Calculated properties

4H-SiC (space group P63mc) (at 2.5 GPa) was studied in GGA-PBEsol, where its Voigt–Reuss–Hill shear modulus equals 188.0 GPa, its Hill Young's modulus EH equals 444.1 GPa, its elastic tensor component C11 equals 510.6 GPa, its elastic tensor component C12 equals 123.5 GPa and its elastic tensor component C13 equals 65.18 GPa. As measured, SiC (4-layer polytype, P63mc) at ambient pressure has a Young's modulus of 440 GPa (ceramic, mixed 4H/6H, powder with 0.22 wt% O, 3.19 g/cm3). As measured, SiC (4H, P63mc) at ambient pressure has a C13 of 52 GPa (300 K). As measured, SiC (hexagonal (4H, 6H), P63mc) at ambient pressure has a C11 of 502 GPa (single crystal, one value given for both 4H and 6H) and a C12 of 95 GPa (single crystal, one value given for both 4H and 6H). As measured, SiC (phase not stated) at ambient pressure has a shear modulus of 186 GPa.
Ge2IrLaSn (space group I4mm, No. 107) was studied in PET-OMat-S (machine-learned potential), where its Voigt–Reuss–Hill shear modulus equals 34.11 GPa, its Hill Young's modulus EH equals 91.14 GPa, its elastic tensor component C11 equals 154.5 GPa, its elastic tensor component C12 equals 66.39 GPa, its elastic tensor component C13 equals 61.79 GPa and its elastic tensor component C33 equals 145.7 GPa.
Within PET-OMAD-S (machine-learned potential), Y2PtZn (space group Amm2) is found to have a Voigt–Reuss–Hill shear modulus of 19.00 GPa, a Hill Young's modulus EH of 52.80 GPa, a νH of 0.390, a longitudinal sound velocity vl (polycrystalline) of 3.550 km s⁻¹, a polycrystalline shear wave velocity of 1.510 km s⁻¹ and a θD^el of 181.8 K.
Within rVV10, Se4TeTi (space group C2/m, No. 12) is found to have a Voigt–Reuss–Hill shear modulus of 21.14 GPa, a Hill Young's modulus EH of 52.75 GPa and a νH of 0.248.
Within PET-MAD-S 1.6 (machine-learned potential), Ca2Rh3Zn (space group R-3m, No. 166) is found to have a Voigt–Reuss–Hill shear modulus of 48.31 GPa, a Hill Young's modulus EH of 127.6 GPa, an elastic tensor component C11 of 194.0 GPa, an elastic tensor component C12 of 88.94 GPa, an elastic tensor component C13 of 74.23 GPa and an elastic tensor component C33 of 205.2 GPa.
Within r²SCAN, Cu2MgSiTe4 (space group I-42m, No. 121) is found to have a Voigt–Reuss–Hill shear modulus of 22.79 GPa, a Hill Young's modulus EH of 60.70 GPa, an elastic tensor component C11 of 85.73 GPa, an elastic tensor component C12 of 56.37 GPa and an elastic tensor component C13 of 48.97 GPa.
La2C (space group P4/mmm) was studied in SevenNet-0 (machine-learned potential), where its Voigt–Reuss–Hill shear modulus equals 25.57 GPa, its Hill Young's modulus EH equals 67.01 GPa, its elastic tensor component C11 equals 97.48 GPa, its elastic tensor component C12 equals 48.51 GPa, its elastic tensor component C13 equals 25.01 GPa and its elastic tensor component C33 equals 139.4 GPa.
Cs2KTl3I6 (space group Cm) was studied in MACE-MPA-0 (machine-learned potential), where its Voigt–Reuss–Hill shear modulus equals 4.58 GPa, its Hill Young's modulus EH equals 11.90 GPa, its highest zone-center phonon frequency of the computed cell equals 76.88 cm⁻¹, its mixing energy relative to KTlI2 and CsTlI2 in the R3m structure equals 3.489 meV per atom, its νH equals 0.298 and its longitudinal sound velocity vl (polycrystalline) equals 1.862 km s⁻¹.
Within PET-OMat-S (machine-learned potential), TiZnZr (space group I4mm, No. 107) is found to have a Voigt–Reuss–Hill shear modulus of 45.79 GPa, a Hill Young's modulus EH of 118.7 GPa, an elastic tensor component C11 of 146.8 GPa, an elastic tensor component C12 of 62.25 GPa, an elastic tensor component C13 of 82.13 GPa and an elastic tensor component C33 of 127.9 GPa.
P2Te3 (space group C2/m, No. 12) was studied in PET-MAD-S 1.6+D3(BJ) (machine-learned potential), where its Voigt–Reuss–Hill shear modulus equals 18.90 GPa, its Hill Young's modulus EH equals 45.08 GPa, its highest zone-center phonon frequency of the computed cell equals 301.9 cm⁻¹ and its νH equals 0.193.
Within PET-OMat-S (machine-learned potential), Mo2Si8VW (space group Pmmm, No. 47) is found to have a Voigt–Reuss–Hill shear modulus of 157.1 GPa, a Hill Young's modulus EH of 372.9 GPa, a νH of 0.187, a longitudinal sound velocity vl (polycrystalline) of 7.794 km s⁻¹, a polycrystalline shear wave velocity of 4.837 km s⁻¹ and a θD^el of 668.1 K.
NaO4PPt (space group I4/mcm, No. 140) was studied in GGA-PBEsol, where its Voigt–Reuss–Hill shear modulus equals 22.95 GPa, its Hill Young's modulus EH equals 57.67 GPa, its elastic tensor component C11 equals 36.45 GPa, its elastic tensor component C12 equals 15.92 GPa, its elastic tensor component C13 equals 13.22 GPa and its elastic tensor component C33 equals 320.9 GPa.
Cd4S3SeTe2Zn2 (space group C2, No. 5) was studied in GGA-PBEsol, where its Voigt–Reuss–Hill shear modulus equals 17.60 GPa, its Hill Young's modulus EH equals 47.78 GPa, its highest zone-center phonon frequency of the computed cell equals 285.4 cm⁻¹, its mixing energy relative to Cd2ZnS2Te and Cd2ZnSe2Te in the I-4m2 structure equals 1.550 meV per atom, its νH equals 0.357 and its longitudinal sound velocity vl (polycrystalline) equals 3.843 km s⁻¹.
Hf3Sc2Zn (space group P4/mmm, No. 123) was studied in PET-OMat-S (machine-learned potential), where its Voigt–Reuss–Hill shear modulus equals 37.23 GPa, its Hill Young's modulus EH equals 96.87 GPa, its elastic tensor component C11 equals 126.1 GPa, its elastic tensor component C12 equals 52.66 GPa, its elastic tensor component C13 equals 64.22 GPa and its elastic tensor component C33 equals 114.8 GPa.
Within PET-OMat-S (machine-learned potential), ordered Y3Zn0.5Hg1.5In (space group I4mm, No. 107) is found to have a Voigt–Reuss–Hill shear modulus of 23.74 GPa, a Hill Young's modulus EH of 62.88 GPa, a highest zone-center phonon frequency of the computed cell of 170.6 cm⁻¹, a mixing energy relative to Y3Zn2In and Y3Hg2In in the P4/mmm structure of 6.782 meV per atom, a νH of 0.324 and a longitudinal sound velocity vl (polycrystalline) of 3.443 km s⁻¹.
cubic perovskite BaO3Si was studied in GGA-PBEsol, where its Voigt–Reuss–Hill shear modulus equals 136.9 GPa, its Hill Young's modulus EH equals 334.6 GPa, its elastic tensor component C11 equals 291.5 GPa, its elastic tensor component C12 equals 155.2 GPa and its elastic tensor component C44 equals 217.8 GPa.
Within GGA-PBEsol, LiNSeSr2 (space group P4/mmm, No. 123) is found to have a Voigt–Reuss–Hill shear modulus of 39.93 GPa, a Hill Young's modulus EH of 96.35 GPa, an elastic tensor component C11 of 130.8 GPa, an elastic tensor component C12 of 28.50 GPa, an elastic tensor component C13 of 20.03 GPa and an elastic tensor component C33 of 99.62 GPa.
Within EAM (force field), Co3Pt6Cu2Ni (space group C2/m) is found to have a Voigt–Reuss–Hill shear modulus of 59.40 GPa, a Hill Young's modulus EH of 163.1 GPa, a highest zone-center phonon frequency of the computed cell of 250.6 cm⁻¹, a mixing energy relative to CoPt2Cu and CoPt2Ni in the R-3m structure of 1.097 meV per atom, a νH of 0.373 and a longitudinal sound velocity vl (polycrystalline) of 4.216 km s⁻¹.
AsIn6N2P2Sb (space group P1, No. 1) was studied in PET-MAD-S 1.6 (machine-learned potential), where its Voigt–Reuss–Hill shear modulus equals 32.02 GPa, its Hill Young's modulus EH equals 83.93 GPa, its highest zone-center phonon frequency of the computed cell equals 509.0 cm⁻¹, its νH equals 0.311, its Vickers hardness predicted by an empirical model equals 4.835 GPa and its longitudinal sound velocity vl (polycrystalline) equals 4.494 km s⁻¹.
Within SevenNet-l3i5 (machine-learned potential), Pd7Y (space group Fm-3m, No. 225) is found to have a Voigt–Reuss–Hill shear modulus of 46.35 GPa, a Hill Young's modulus EH of 126.5 GPa, an elastic tensor component C11 of 188.5 GPa, an elastic tensor component C12 of 138.6 GPa, an elastic tensor component C44 of 70.11 GPa and a νH of 0.364.
AgCa8Cu3 (space group P422, No. 89) was studied in PET-MAD-S 1.6 (machine-learned potential), where its Voigt–Reuss–Hill shear modulus equals 13.34 GPa, its Hill Young's modulus EH equals 34.87 GPa, its elastic tensor component C11 equals 52.43 GPa, its elastic tensor component C12 equals 21.35 GPa, its elastic tensor component C13 equals 19.17 GPa and its elastic tensor component C33 equals 47.98 GPa.
Within PET-OMat-S+D3(BJ) (machine-learned potential), AgScSe2 (space group C2/m, No. 12) is found to have a Voigt–Reuss–Hill shear modulus of 17.97 GPa, a Hill Young's modulus EH of 48.37 GPa, a highest zone-center phonon frequency of the computed cell of 267.2 cm⁻¹, a νH of 0.346, a longitudinal sound velocity vl (polycrystalline) of 3.657 km s⁻¹ and a polycrystalline shear wave velocity of 1.774 km s⁻¹.
Within PET-MAD-S 1.6 (machine-learned potential), Mg2Pb3S3Se2 (space group R-3m, No. 166) is found to have a Voigt–Reuss–Hill shear modulus of 30.31 GPa, a Hill Young's modulus EH of 77.53 GPa, an elastic tensor component C11 of 89.98 GPa, an elastic tensor component C12 of 37.93 GPa, an elastic tensor component C13 of 42.71 GPa and an elastic tensor component C33 of 101.3 GPa.
Within SevenNet-0 (machine-learned potential), CuHf4Ni (space group P4/mmm, No. 123) is found to have a Voigt–Reuss–Hill shear modulus of 22.48 GPa, a Hill Young's modulus EH of 63.49 GPa, an elastic tensor component C11 of 150.4 GPa, an elastic tensor component C12 of 106.3 GPa, an elastic tensor component C13 of 105.3 GPa and an elastic tensor component C33 of 153.1 GPa.